First-principles data

NaGdFeH6 in F-43m by DFT-r2SCAN => electron effective mass for density of states calculations 1.6 m₀, effective density of states at the conduction band edge at 300 K 4.8e+19 per cm³, energy offset of the next same-spin conduction band 0.71 eV, absolute energy difference between the majority- and minority-spin conduction band edges 0.07 eV, hole mass 27 m₀, hole density-of-states effective mass 45 m₀
monoclinic Pt₈Pd₂Rh in C2/m, no. 12 by DFT-r2SCAN => average Rh Bader charge 0.33 e, average Pd Bader charge 0.14 e, average Pt Bader charge -0.08 e
trigonal ScYCs₂Se₄ in P3̄m1, no. 164 by r2SCAN+rVV10 => average electron effective mass 0.68 m₀
LaGd2Mg3Pd2Au in Amm2 by DFT-r2SCAN => partial DOS of La 5d states at E_F per eV and La atom 1.15, partial DOS of La 4f states at E_F per eV and La atom 0.14, partial DOS of Gd 5d states at E_F per eV and Gd atom 1.14, partial DOS of Gd 4f states at E_F per eV and Gd atom 0.057, partial DOS of Pd 4d states at E_F per eV and Pd atom 0.11, partial DOS of Au 5d states at E_F per eV and Au atom 0.059
C18H20N6O6 in P-1 by r2SCAN+rVV10 => average C Bader charge 0.20 e, average H Bader charge 0.18 e, average O Bader charge -0.59 e, average N Bader charge -0.60 e
trigonal OsLiKBr₆ in P3̄1c, no. 163 by r2SCAN+rVV10 => electron effective mass for density of states calculations 7.0 m₀, effective density of states at the conduction band edge at 300 K 4.7e+20 per cm³, energy offset of the next same-spin conduction band 0.00 eV, absolute energy difference between the majority- and minority-spin conduction band edges 1.69 eV, hole mass 7.0 m₀, hole density-of-states effective mass 7.1 m₀
monoclinic TiScLi₂S₄ in P2/m, no. 10 by DFT-HSE06 => calculated min. direct gap 1.68 eV
cubic Ti₃HfCN₃ in Pm3̄m, no. 221 by DFT-r2SCAN => reflectance at 450 nm 23 %, reflectance at 550 nm 32 %, reflectance at 633 nm 55 %, reflectance at 650 nm 59 %